| compound | theory | remark | segregation energy from the same defect in bulk IrAl (negative if bound) [eV] |
|---|---|---|---|
| boundary diffusion of the substitutional-Cl/Ir-site-vacancy pair along the Σ3 (111) symmetric tilt boundary with [11̄0] tilt axis in CsCl-type IrAl | PBEsol | not checked against measurements | -2.56 |